Computed values

Formula & Method & Remark & Result \\
\hline
SnSe$_{2}$(0001) with a W$_{5}$Si$_{3}$(110) overlayer & r2SCAN+rVV10 & - & shortest distance across 2.27 Å; interface dipole -0.90 eV \\
ZrSi$_{2}$(001) with an Y$_{2}$BiO$_{2}$(101) overlayer & r2SCAN+rVV10 & - & work of separation 1.25 J/m²; shortest distance across 1.80 Å; contact potential -2.41 eV \\
a-Pr$_{0.7}$Ta$_{0.3}$O$_{1.8}$/GaN heterojunction & r2SCAN with hybrid band edges & a learned potential made the glass; 4f levels left out & hole barrier 0.615 eV \\
Fm-3m CeO2(110) on P-4m2 Ga2AsP(100) [zincblende (110)] & r2SCAN+rVV10 & - & work of separation 1.56 J/m²; shortest distance across 1.90 Å; interface dipole -1.84 eV \\
Nb$_{3}$Se$_{4}$/AlGaAs$_{2}$(110) & r2SCAN & - & interface energy 0.81 J/m² \\
BaI$_{2}$(100) with a cubic ZrO$_{2}$(110) overlayer & r2SCAN+rVV10 & - & work of separation 0.39 J/m²; shortest distance across 3.07 Å; interface dipole 0.19 eV \\
CdTe(110) with a zinc-blende BN(110) overlayer & r2SCAN+rVV10 & - & work of separation 0.28 J/m²; shortest distance across 2.58 Å; interface dipole 0.56 eV \\
Sb$_{2}$Te(0001)/MgO(100) interface & r2SCAN+rVV10 with HSE06 band edges & this method failed a lab check: a barrier's change between two metals on one substrate & electron barrier 4.61 eV; hole barrier 2.09 eV \\
InN(10-10) with a PtSi(011) overlayer & r2SCAN+rVV10 & this method failed a lab check: work of separation & work of separation 2.96 J/m² \\
In$_{2}$Se$_{3}$(10-10) with a BeS(110) overlayer & r2SCAN+rVV10 & - & work of separation 0.24 J/m²; shortest distance across 2.30 Å; interface dipole 0.17 eV \\
PtS(101) with a Ni$_{2}$Si(100) overlayer & r2SCAN+rVV10 & - & shortest distance across 2.19 Å; interface dipole -0.43 eV \\
LaBr$_{3}$(11-20)/Ca$_{4}$As$_{2}$O(001) interface & r2SCAN+rVV10 with HSE06 band edges & - & valence offset (film less substrate) -3.37 eV; conduction offset (film less substrate) -0.83 eV \\
La$_{2}$O$_{2}$Te(103) with an YNiSb(110) overlayer & r2SCAN+rVV10 & - & work of separation 0.94 J/m²; shortest distance across 2.23 Å; interface dipole 0.50 eV \\
GdAlO$_{3}$(001)/Rb$_{2}$PtS$_{2}$(001) interface & r2SCAN+rVV10 with HSE06 band edges & 4f levels left out & valence offset (film less substrate) -4.41 eV; conduction offset (film less substrate) 0.02 eV \\
Si$_{0.84375}$Ge$_{0.15625}$/Si$_{0.625}$Ge$_{0.375}$ heterojunction, strained to Si (001) & HSE06 + spin-orbit coupling & - & electron barrier from the first layer into the second 0.082 eV; hole barrier from the first layer into the second -0.227 eV; computed first layer's gap 1.001 eV; computed second layer's gap 0.856 eV \\
Mo/CdZnTe$_{2}$(110) & r2SCAN & - & interface energy 1.46 J/m² \\
PtTeS/PtTeSe van der Waals heterostructure & r2SCAN+rVV10 with HSE06 band edges & - & electron barrier from the lower sheet into the upper -0.571 eV \\
AlTaO$_{4}$(010) with a ZrN(100) overlayer & r2SCAN+rVV10 & this method failed a lab check: work of separation & work of separation 2.03 J/m² \\
FeAs$_{2}$(010)/Cu$_{2}$MgSiS$_{4}$(110) interface & r2SCAN+rVV10 with HSE06 band edges & - & valence offset (film less substrate) 0.04 eV; conduction offset (film less substrate) -1.74 eV \\
Au(111) on N-ended Ta2N(−12−11) (ε-Fe2N structure) & r2SCAN+rVV10 & - & contact angle 11 degrees; spacing 1.73 Å \\
LaAsTe(001) with an YGe$_{3}$(010) overlayer & r2SCAN+rVV10 & this method failed a lab check: work of separation & work of separation 1.45 J/m² \\
Pt(111) on Y2SiO5(001) (X2 oxyorthosilicate structure) & r2SCAN+rVV10 with HSE06 band edges & - & electron barrier 4.09 eV \\
In$_{4}$Sn$_{3}$O$_{12}$(001)/CsN$_{3}$(110) interface & r2SCAN+rVV10 with HSE06 band edges & - & valence offset (film less substrate) -1.02 eV; conduction offset (film less substrate) -3.64 eV \\
MgAl$_{2}$O$_{4}$(110) with a LaPt$_{2}$(110) overlayer & r2SCAN+rVV10 & - & shortest distance across 2.23 Å; interface dipole -0.29 eV \\
Ta(100)/GeS$_{2}$(001) interface & r2SCAN+rVV10 with HSE06 band edges & this method failed a lab check: a barrier's change between two metals on one substrate & electron barrier 2.05 eV; hole barrier 1.41 eV \\
amorphous Al0.7Be0.3O1.35 on 4H-SiC & dielectric-dependent PBE0 & a learned potential made the glass & computed insulator gap 7.468 eV \\
crystalline ZrAlN2 on amorphous HfSiO4 with 4.5 O/nm² between them & r2SCAN & a learned potential made the glass; this method failed its lab check & effective work function 3.918 eV \\
Cu$_{2}$MgSiSe$_{4}$(010) with a SrTl(100) overlayer & r2SCAN+rVV10 & this method failed a lab check: work of separation & work of separation 1.18 J/m² \\
I4/mmm Pt2Si(112) on I-42d CuGaSe2(110) & r2SCAN+rVV10 & this method failed a lab check: work of separation & work of separation 1.36 J/m² \\
ZrSiO$_{4}$(100)/SrGa$_{2}$Te$_{4}$(010) interface & r2SCAN+rVV10 with HSE06 band edges & - & valence offset (film less substrate) -4.10 eV; conduction offset (film less substrate) 1.54 eV \\
BaWO$_{4}$(101) with a PtSi(011) overlayer & r2SCAN+rVV10 & - & shortest distance across 1.74 Å; interface dipole 3.45 eV \\
P4/nmm LaCuOS(102) on Pbam PbZrO3(100) & r2SCAN+rVV10 with HSE06 band edges & - & valence offset (film less substrate) 0.52 eV; conduction offset (film less substrate) -0.15 eV \\